DFT results

an isolated Cu adatom on a pseudomorphic Au monolayer on Ru(0001) was studied in transition-state theory on r2SCAN+rVV10 (remark: not checked against measurements; the added element's arrangement is assumed; only a scale, as the barrier is under 3 kT), where its rate per path of hopping in the easiest direction (100 °C) equals 1.2e+11 s⁻¹, its rate per path of hopping in the easiest direction (250 °C) equals 2.7e+11 s⁻¹ and its rate per path of hopping in the easiest direction (400 °C) equals 4.2e+11 s⁻¹. Within transition-state theory on RPBE with r2SCAN+rVV10's prefactor, a single nitrogen atom on the (111) face of platinum (remark: the same calculation in r2SCAN+rVV10 missed its lab check on barriers) is found to have a rate per path of hopping in the easiest direction (25 °C) of 1.8 s⁻¹, a rate per path of hopping in the easiest direction (100 °C) of 660 s⁻¹, a rate per path of hopping in the easiest direction (250 °C) of 550000 s⁻¹ and a rate per path of hopping in the easiest direction (400 °C) of 2.3e+07 s⁻¹. a single W adatom on the Mo(110) surface whose outermost layer is one-quarter In was studied in transition-state theory on r2SCAN+rVV10 (remark: not checked against measurements; the added element's arrangement is assumed), where its rate per path of hopping in the easiest direction (25 °C) equals 1.8e-26 s⁻¹, its rate per path of hopping in the easiest direction (100 °C) equals 1.1e-18 s⁻¹, its rate per path of hopping in the easiest direction (250 °C) equals 7.8e-10 s⁻¹ and its rate per path of hopping in the easiest direction (400 °C) equals 6.4e-05 s⁻¹. Within transition-state theory on PBEsol, an isolated Mo adatom on a pseudomorphic Co monolayer on Cu(111) (remark: not checked against measurements; the added element's arrangement is assumed) is found to have a rate per path of hopping in the easiest direction (25 °C) of 2.7e+06 s⁻¹, a rate per path of hopping in the easiest direction (100 °C) of 4.5e+07 s⁻¹, a rate per path of hopping in the easiest direction (250 °C) of 1.1e+09 s⁻¹ and a rate per path of hopping in the easiest direction (400 °C) of 6.8e+09 s⁻¹.